Calculated properties

We ran binary-encounter-Bethe (BEB) theory on Hartree-Fock orbitals with an ωB97M-V threshold on gaseous MnCp(CO)2(NCMe) (name: (acetonitrile)dicarbonyl(cyclopentadienyl)manganese) (remark: not checked against measurements) and found that its electron-impact ionisation rate coefficient for Maxwellian electrons at kT = 2 eV is 1.3e-15 m³/s, its electron-impact ionisation rate coefficient for Maxwellian electrons at kT = 3 eV is 6.7e-15 m³/s, its electron-impact ionisation rate coefficient for Maxwellian electrons at kT = 5 eV is 3.4e-14 m³/s and its electron-impact ionisation rate coefficient for Maxwellian electrons at kT = 10 eV is 1.7e-13 m³/s.

When gaseous MoOF3 (name: trifluorooxomolybdenum) is calculated with binary-encounter-Bethe (BEB) theory on G0W0 levels//ωB97X-D3(BJ) (remark: not checked against measurements), the electron-impact ionisation rate coefficient for Maxwellian electrons at kT = 2 eV is 6.1e-17 m³/s, the electron-impact ionisation rate coefficient for Maxwellian electrons at kT = 3 eV is 6.8e-16 m³/s, the electron-impact ionisation rate coefficient for Maxwellian electrons at kT = 5 eV is 6.1e-15 m³/s and the electron-impact ionisation rate coefficient for Maxwellian electrons at kT = 10 eV is 4.3e-14 m³/s.

We ran binary-encounter-Bethe (BEB) theory on G0W0 levels//ωB97X-D3(BJ) on gaseous TaEtCl4 (name: tetrachloro(ethyl)tantalum) (remark: not checked against measurements) and found that its electron-impact ionisation rate coefficient for Maxwellian electrons at kT = 2 eV is 4.3e-16 m³/s, its electron-impact ionisation rate coefficient for Maxwellian electrons at kT = 3 eV is 4.3e-15 m³/s, its electron-impact ionisation rate coefficient for Maxwellian electrons at kT = 5 eV is 3.1e-14 m³/s and its electron-impact ionisation rate coefficient for Maxwellian electrons at kT = 10 eV is 1.7e-13 m³/s.

When gaseous GeEt3 (name: triethylgermanium) is calculated with binary-encounter-Bethe (BEB) theory on G0W0 levels//ωB97X-D3(BJ) (remark: not checked against measurements), the electron-impact ionisation rate coefficient for Maxwellian electrons at kT = 2 eV is 9.3e-16 m³/s, the electron-impact ionisation rate coefficient for Maxwellian electrons at kT = 3 eV is 6e-15 m³/s, the electron-impact ionisation rate coefficient for Maxwellian electrons at kT = 5 eV is 3.5e-14 m³/s and the electron-impact ionisation rate coefficient for Maxwellian electrons at kT = 10 eV is 1.7e-13 m³/s.

When gaseous Hf(NMe2)3(NEtMe) (name: tris(dimethylamido)(ethylmethylamido)hafnium) is calculated with binary-encounter-Bethe (BEB) theory on G0W0 levels//ωB97X-D3(BJ) (remark: not checked against measurements), the electron-impact ionisation rate coefficient for Maxwellian electrons at kT = 2 eV is 1.9e-15 m³/s, the electron-impact ionisation rate coefficient for Maxwellian electrons at kT = 3 eV is 1.2e-14 m³/s, the electron-impact ionisation rate coefficient for Maxwellian electrons at kT = 5 eV is 6.7e-14 m³/s and the electron-impact ionisation rate coefficient for Maxwellian electrons at kT = 10 eV is 3.2e-13 m³/s.

When gaseous [AlH3]2 (name: aluminium trihydride dimer) is calculated with binary-encounter-Bethe (BEB) theory on G0W0 levels//ωB97X-D3(BJ) (remark: not checked against measurements), the electron-impact ionisation rate coefficient for Maxwellian electrons at kT = 2 eV is 2e-16 m³/s, the electron-impact ionisation rate coefficient for Maxwellian electrons at kT = 3 eV is 1.9e-15 m³/s, the electron-impact ionisation rate coefficient for Maxwellian electrons at kT = 5 eV is 1.4e-14 m³/s and the electron-impact ionisation rate coefficient for Maxwellian electrons at kT = 10 eV is 7.1e-14 m³/s.

We ran binary-encounter-Bethe (BEB) theory on G0W0 levels//ωB97X-D3(BJ) on gaseous WPhCl5 (name: pentachloro(phenyl)tungsten) (remark: not checked against measurements) and found that its electron-impact ionisation rate coefficient for Maxwellian electrons at kT = 2 eV is 9.7e-16 m³/s, its electron-impact ionisation rate coefficient for Maxwellian electrons at kT = 3 eV is 8e-15 m³/s, its electron-impact ionisation rate coefficient for Maxwellian electrons at kT = 5 eV is 5.2e-14 m³/s and its electron-impact ionisation rate coefficient for Maxwellian electrons at kT = 10 eV is 2.7e-13 m³/s.

When gaseous SnMe2F2 (name: difluorodimethyltin) is calculated with binary-encounter-Bethe (BEB) theory on G0W0 levels//ωB97X-D3(BJ) (remark: not checked against measurements), the electron-impact ionisation rate coefficient for Maxwellian electrons at kT = 2 eV is 1e-16 m³/s, the electron-impact ionisation rate coefficient for Maxwellian electrons at kT = 3 eV is 1.2e-15 m³/s, the electron-impact ionisation rate coefficient for Maxwellian electrons at kT = 5 eV is 1e-14 m³/s and the electron-impact ionisation rate coefficient for Maxwellian electrons at kT = 10 eV is 6.7e-14 m³/s.

We ran binary-encounter-Bethe (BEB) theory on Hartree-Fock orbitals with an ωB97M-V threshold on gaseous TiOBr (name: bromooxotitanium) (remark: not checked against measurements; its ionization threshold is unsure) and found that its electron-impact ionisation rate coefficient for Maxwellian electrons at kT = 2 eV is 2.9e-16 m³/s.

When gaseous c-C4H2F4 (name: 3,3,4,4-tetrafluorocyclobutene) is calculated with binary-encounter-Bethe (BEB) theory on G0W0 levels//ωB97X-D3(BJ) (remark: not checked against measurements), the electron-impact ionisation rate coefficient for Maxwellian electrons at kT = 2 eV is 6.5e-17 m³/s, the electron-impact ionisation rate coefficient for Maxwellian electrons at kT = 3 eV is 8.1e-16 m³/s, the electron-impact ionisation rate coefficient for Maxwellian electrons at kT = 5 eV is 7.6e-15 m³/s and the electron-impact ionisation rate coefficient for Maxwellian electrons at kT = 10 eV is 5.4e-14 m³/s.

We ran binary-encounter-Bethe (BEB) theory on Hartree-Fock orbitals with an ωB97M-V threshold on gaseous VBr (name: vanadium monobromide) (remark: not checked against measurements; its ionization threshold is unsure) and found that its electron-impact ionisation rate coefficient for Maxwellian electrons at kT = 2 eV is 1.1e-15 m³/s, its electron-impact ionisation rate coefficient for Maxwellian electrons at kT = 3 eV is 6.1e-15 m³/s, its electron-impact ionisation rate coefficient for Maxwellian electrons at kT = 5 eV is 2.7e-14 m³/s and its electron-impact ionisation rate coefficient for Maxwellian electrons at kT = 10 eV is 1e-13 m³/s.

We ran binary-encounter-Bethe (BEB) theory on G0W0 levels//ωB97X-D3(BJ) on gaseous AlCl2(StBu) (name: (tert-butanethiolato)dichloroaluminium) (remark: not checked against measurements) and found that its electron-impact ionisation rate coefficient for Maxwellian electrons at kT = 2 eV is 5.3e-16 m³/s, its electron-impact ionisation rate coefficient for Maxwellian electrons at kT = 3 eV is 4.7e-15 m³/s, its electron-impact ionisation rate coefficient for Maxwellian electrons at kT = 5 eV is 3.3e-14 m³/s and its electron-impact ionisation rate coefficient for Maxwellian electrons at kT = 10 eV is 1.8e-13 m³/s.

We ran binary-encounter-Bethe (BEB) theory on G0W0 levels//ωB97X-D3(BJ) on gaseous MoMeCl4 (name: tetrachloro(methyl)molybdenum) (remark: not checked against measurements) and found that its electron-impact ionisation rate coefficient for Maxwellian electrons at kT = 2 eV is 4.7e-16 m³/s, its electron-impact ionisation rate coefficient for Maxwellian electrons at kT = 3 eV is 4.3e-15 m³/s, its electron-impact ionisation rate coefficient for Maxwellian electrons at kT = 5 eV is 3e-14 m³/s and its electron-impact ionisation rate coefficient for Maxwellian electrons at kT = 10 eV is 1.6e-13 m³/s.

We ran binary-encounter-Bethe (BEB) theory on G0W0 levels//ωB97X-D3(BJ) on gaseous PH2(NCO) (name: (isocyanato)phosphine) (remark: not checked against measurements) and found that its electron-impact ionisation rate coefficient for Maxwellian electrons at kT = 2 eV is 1.8e-16 m³/s, its electron-impact ionisation rate coefficient for Maxwellian electrons at kT = 3 eV is 1.5e-15 m³/s, its electron-impact ionisation rate coefficient for Maxwellian electrons at kT = 5 eV is 1e-14 m³/s and its electron-impact ionisation rate coefficient for Maxwellian electrons at kT = 10 eV is 5.6e-14 m³/s.

When gaseous Sr(O2CH)2 (name: bis(formato)strontium) is calculated with binary-encounter-Bethe (BEB) theory on Hartree-Fock orbitals with an ωB97M-V threshold (remark: not checked against measurements), the electron-impact ionisation rate coefficient for Maxwellian electrons at kT = 2 eV is 1.4e-16 m³/s and the electron-impact ionisation rate coefficient for Maxwellian electrons at kT = 3 eV is 1.4e-15 m³/s.

When gaseous TaCl4(Me-amd) (name: tetrachloro(N,N'-dimethylacetamidinato)tantalum) is calculated with binary-encounter-Bethe (BEB) theory on Hartree-Fock orbitals with an ωB97M-V threshold (remark: not checked against measurements), the electron-impact ionisation rate coefficient for Maxwellian electrons at kT = 2 eV is 5.3e-16 m³/s, the electron-impact ionisation rate coefficient for Maxwellian electrons at kT = 3 eV is 4.8e-15 m³/s, the electron-impact ionisation rate coefficient for Maxwellian electrons at kT = 5 eV is 3.4e-14 m³/s and the electron-impact ionisation rate coefficient for Maxwellian electrons at kT = 10 eV is 1.9e-13 m³/s.

We ran binary-encounter-Bethe (BEB) theory on G0W0 levels//ωB97X-D3(BJ) on gaseous In(NMe3) (name: (trimethylamine)indium) (remark: not checked against measurements) and found that its electron-impact ionisation rate coefficient for Maxwellian electrons at kT = 2 eV is 5.3e-15 m³/s, its electron-impact ionisation rate coefficient for Maxwellian electrons at kT = 3 eV is 1.6e-14 m³/s, its electron-impact ionisation rate coefficient for Maxwellian electrons at kT = 5 eV is 5.1e-14 m³/s and its electron-impact ionisation rate coefficient for Maxwellian electrons at kT = 10 eV is 1.6e-13 m³/s.

When gaseous Ru(CO)2(N2) (name: dicarbonyl(dinitrogen)ruthenium) is calculated with binary-encounter-Bethe (BEB) theory on G0W0 levels//ωB97X-D3(BJ) (remark: not checked against measurements), the electron-impact ionisation rate coefficient for Maxwellian electrons at kT = 2 eV is 1.1e-15 m³/s, the electron-impact ionisation rate coefficient for Maxwellian electrons at kT = 3 eV is 6e-15 m³/s, the electron-impact ionisation rate coefficient for Maxwellian electrons at kT = 5 eV is 2.8e-14 m³/s and the electron-impact ionisation rate coefficient for Maxwellian electrons at kT = 10 eV is 1.2e-13 m³/s.

When gaseous TiH(vinyl)3 (name: hydridotrivinyltitanium) is calculated with binary-encounter-Bethe (BEB) theory on G0W0 levels//ωB97X-D3(BJ) (remark: not checked against measurements), the electron-impact ionisation rate coefficient for Maxwellian electrons at kT = 2 eV is 8.7e-16 m³/s, the electron-impact ionisation rate coefficient for Maxwellian electrons at kT = 3 eV is 6.2e-15 m³/s, the electron-impact ionisation rate coefficient for Maxwellian electrons at kT = 5 eV is 3.5e-14 m³/s and the electron-impact ionisation rate coefficient for Maxwellian electrons at kT = 10 eV is 1.6e-13 m³/s.

We ran binary-encounter-Bethe (BEB) theory on G0W0 levels//ωB97X-D3(BJ) on gaseous GeCl2(thf) (name: dichloro(tetrahydrofuran)germanium) (remark: not checked against measurements) and found that its electron-impact ionisation rate coefficient for Maxwellian electrons at kT = 2 eV is 6.2e-16 m³/s, its electron-impact ionisation rate coefficient for Maxwellian electrons at kT = 3 eV is 5.1e-15 m³/s, its electron-impact ionisation rate coefficient for Maxwellian electrons at kT = 5 eV is 3.3e-14 m³/s and its electron-impact ionisation rate coefficient for Maxwellian electrons at kT = 10 eV is 1.7e-13 m³/s.

When gaseous InCl(NH2) (name: amidochloroindium) is calculated with binary-encounter-Bethe (BEB) theory on G0W0 levels//ωB97X-D3(BJ) (remark: not checked against measurements), the electron-impact ionisation rate coefficient for Maxwellian electrons at kT = 2 eV is 4.2e-16 m³/s, the electron-impact ionisation rate coefficient for Maxwellian electrons at kT = 3 eV is 3e-15 m³/s, the electron-impact ionisation rate coefficient for Maxwellian electrons at kT = 5 eV is 1.8e-14 m³/s and the electron-impact ionisation rate coefficient for Maxwellian electrons at kT = 10 eV is 8.3e-14 m³/s.

When gaseous Co(SiH3) (name: (silyl)cobalt) is calculated with binary-encounter-Bethe (BEB) theory on G0W0 levels//ωB97X-D3(BJ) (remark: not checked against measurements), the electron-impact ionisation rate coefficient for Maxwellian electrons at kT = 2 eV is 5.4e-16 m³/s, the electron-impact ionisation rate coefficient for Maxwellian electrons at kT = 3 eV is 3.3e-15 m³/s, the electron-impact ionisation rate coefficient for Maxwellian electrons at kT = 5 eV is 1.7e-14 m³/s and the electron-impact ionisation rate coefficient for Maxwellian electrons at kT = 10 eV is 7.5e-14 m³/s.

We ran binary-encounter-Bethe (BEB) theory on G0W0 levels//ωB97X-D3(BJ) on gaseous TaI2 (name: tantalum diiodide) (remark: not checked against measurements; a ground state's spin is unsure) and found that its electron-impact ionisation rate coefficient for Maxwellian electrons at kT = 2 eV is 1.3e-15 m³/s, its electron-impact ionisation rate coefficient for Maxwellian electrons at kT = 3 eV is 8.2e-15 m³/s, its electron-impact ionisation rate coefficient for Maxwellian electrons at kT = 5 eV is 4.1e-14 m³/s and its electron-impact ionisation rate coefficient for Maxwellian electrons at kT = 10 eV is 1.7e-13 m³/s.

We ran binary-encounter-Bethe (BEB) theory on G0W0 levels//ωB97X-D3(BJ) on gaseous ZnHF (name: fluorohydridozinc) (remark: not checked against measurements) and found that its electron-impact ionisation rate coefficient for Maxwellian electrons at kT = 2 eV is 3.9e-17 m³/s, its electron-impact ionisation rate coefficient for Maxwellian electrons at kT = 3 eV is 4.7e-16 m³/s, its electron-impact ionisation rate coefficient for Maxwellian electrons at kT = 5 eV is 4e-15 m³/s and its electron-impact ionisation rate coefficient for Maxwellian electrons at kT = 10 eV is 2.5e-14 m³/s.